Calculated properties

Within ωB97M-V/SMD//B3LYP-D4, the second transition state in the aqueous cleavage of the Ge-O bond of Ge(OH)3-OSiH3 (a cluster model of SiGe's oxide) by HF2⁻ (4 further explicit waters, etchant at 1 mol/L, associative path; at this point: Ge-O breaks and H transfer) is found to have a Ge–O(leaving group) Wiberg bond index of 0.27, an intrinsic atomic orbital partial charge on the central germanium atom of 1.76 e and an IAO charge on the leaving O of -0.88 e.
Within ωB97M-V/SMD//B3LYP-D4, the first transition state in the aqueous cleavage of the Ge-O bond of Ge(OH)3-OSiH3 (a cluster model of SiGe's oxide) by HF2⁻ (6 further explicit waters, etchant at 1 mol/L, associative path; at this point: Ge-F forms) is found to have a Ge–O(leaving group) Wiberg bond index of 0.68, an intrinsic atomic orbital partial charge on the central germanium atom of 1.75 e, an IAO charge on the leaving O of -1.00 e and a Wiberg index for the partially formed Ge-F bond of 0.16.
Within ωB97M-V/SMD//B3LYP-D4, the third intermediate in the aqueous cleavage of the Ge-O bond of GeF3-OSi(OH)3 (a cluster model of a silicate of Ge) by HF2⁻ (3 further explicit waters, etchant at 1 mol/L, associative path; at this point: adduct) is found to have a Ge–O(leaving group) Wiberg bond index of 0.36, an intrinsic atomic orbital partial charge on the central germanium atom of 1.85 e and an IAO charge on the leaving O of -0.84 e.